Q: What does PBEsol give for a (001) surface slab of Ti2Rh3 (about 8 Å thick, with Co for the outermost Rh)?
A: The density of states within about 0.2 eV of the Fermi level is 0.772 states/eV per atom, the spin polarisation near the Fermi level is 42.65 % and the largest spin moment on one atom is 0.553 μB.

Q: What does r2SCAN give for K2PbSSe(010) [#11] (8.6 Å film)?
A: The ionization potential is 3.76 eV.

Q: What does PBEsol give for WMo6 [#139] (remark: without LO-TO splitting)?
A: The highest zone-center phonon frequency is 255 cm⁻¹.

Task: estimate the rev-vdW-DF2 result for a 2D sheet of MnIrCl6 [#5] (1 layer).
Answer: cleavage energy 0.22 J/m²

Q: What does PET-OMat-S (machine-learned potential) give for the (001) surface of BaIn4Ge2 [P42/mnm] (11.2 Å film)?
A: The surface energy is 0.37 J/m².

Q: What does PBEsol give for O_i⁰ in Hf2CrIn [#123] (32-atom cell, from the pure elements)?
A: The formation energy is -1.94 eV.

Q: What does r2SCAN give for Se_Te⁰ (site 4 of 4) in MgZn5Se2Te4 [#156] (36-atom cell)?
A: The calculated widest gap near the Fermi level is 1.254 eV and the calculated gap between filled and empty levels is 1.254 eV.

Q: What does LDA give for Sn_Zr (next to 6 Te) in Zr3Se2Te4 [#164] (1 in 12)?
A: The density of states within about 0.4 eV of the Fermi level is 0.344 states/eV per atom.

Q: What does PBEsol give for PbAlO3 [#221]?
A: The density of states within about 0.4 eV of the Fermi level is 0.591 states/eV per atom, the shear modulus (Hill average) is 64.27 GPa, the Young's modulus (Hill average) is 169.5 GPa, the elastic constant C11 is 208.2 GPa, the elastic constant C12 is 129.9 GPa and the elastic constant C44 is 89.64 GPa.

Task: estimate the MS-PBEl result for Zr2O(11-20) [#164] (6.5 Å film).
Answer: density of states within about 0.2 eV of the Fermi level 0.715 states/eV per atom

Task: estimate the r2SCAN result for V_Ag⁰ in Zr2AgIn [#139] (32-atom cell, from the pure elements).
Answer: formation energy 1.74 eV

Task: estimate the HSE06 result for SrAg6In4 [#143].
Answer: density of states within about 0.4 eV of the Fermi level 0.342 states/eV per atom

Task: estimate the r²SCAN0 result for SbP5 [Cm] (remark: doubtful).
Answer: calculated widest gap near the Fermi level 0.548 eV and calculated gap between filled and empty levels 0.548 eV

Task: estimate the MN15-L result for MnCo2Sn [#225].
Answer: density of states within about 0.4 eV of the Fermi level 0.684 states/eV per atom, spin polarisation near the Fermi level -42.76 % and largest spin moment on one atom 3.764 μB
As measured, it has an ordered moment of 3.6 μB (L2_1, for Mn).

Q: What does r2SCAN give for Y3AgIn3Ge2 [#157]?
A: The density of states within about 0.4 eV of the Fermi level is 0.424 states/eV per atom.

Q: What does BEEF-vdW give for Rh_Nb in Nb3Se4 [#176] (8.33% Rh)?
A: The density of states within about 0.4 eV of the Fermi level is 0.458 states/eV per atom.